Calculations on NbTaB₂ in Pmc2₁ with HISS yield a DOS within ~0.2 eV of E_F of 0.155 states/eV per atom.